Calculated properties

| Compound | Space group | Method | avg. NN distance at the Ca site (8 neighbors) [Å] |
|---|---|---|---|
| Ca2HfBiO6 | P21/c | PBEsol | 2.573 |